Simulation summary

Pm-3m FeCo(110) on Fm-3m Na2Te(110) was studied in r2SCAN+rVV10, where its shortest distance across equals 2.79 Å and its interface dipole equals 2.27 eV. Within r2SCAN, Nb2CuSi2 [Immm] is found to have a net moment of 0.00 μB per atom. Within HSE06+SOC, Zn0.25Cd0.75Se/Hg0.5625Cd0.0625Mg0.375Se on Zn0.25Cd0.75Se(001) is found to have an electron barrier from the first layer into the second of -0.397 eV, a hole barrier from the first layer into the second of -0.0951 eV, a calculated first layer's gap of 1.54 eV and a calculated second layer's gap of 1.04 eV. Within r2SCAN+rVV10 with HSE06 band edges, Pm-3m KZnF3(100) on P42/mnm MgF2(100) is found to have a valence offset (film less substrate) of 1.94 eV and a conduction offset (film less substrate) of -1.31 eV. Within r2SCAN+rVV10 with HSE06 band edges, cubic calcium fluoride (111) on a tetragonal SrZnF₄ (112) substrate is found to have a valence offset (film less substrate) of 0.0295 eV and a conduction offset (film less substrate) of 1.87 eV. P63mc CdBr2(0001) [4H polytype] on Pbam Pb3O4(110) was studied in r2SCAN+rVV10 with HSE06 band edges, where its valence offset (film less substrate) equals -2.22 eV and its conduction offset (film less substrate) equals -0.0712 eV. tetragonal magnesium fluoride (100) on a rhombohedral RbSmO₂ (101̄4) substrate was studied in r2SCAN+rVV10 with HSE06 band edges (remark: 4f levels left out), where its valence offset (film less substrate) equals -4.97 eV and its conduction offset (film less substrate) equals -0.227 eV. cubic sodium fluoride (100) on a tetragonal potassium tetrachloroplatinate (001) substrate was studied in r2SCAN+rVV10 with HSE06 band edges, where its valence offset (film less substrate) equals -2.92 eV and its conduction offset (film less substrate) equals 2.84 eV. Within HSE06+SOC, GaSb/AlAs0.5Sb0.5 on In0.7Al0.3As(001) is found to have an electron barrier from the first layer into the second of -0.0496 eV, a hole barrier from the first layer into the second of 0.861 eV, a calculated first layer's gap of 0.701 eV and a calculated second layer's gap of 1.51 eV. Within PBEsol, In₃Hf₄O₁₂ [R3, No. 146] is found to have an energy of formation of -2.71 eV per atom. cubic lutetium oxide (100) on a silica (001) (P4₁2₁2) substrate was studied in r2SCAN+rVV10 with HSE06 band edges, where its valence offset (film less substrate) equals 1.25 eV and its conduction offset (film less substrate) equals -0.594 eV. cubic aluminum (111) on a cubic aluminum antimonide (111)B substrate, coincidence cell 3 was studied in r2SCAN+rVV10 (remark: this method failed a lab check: work of separation), where its work of separation equals 0.959 J/m².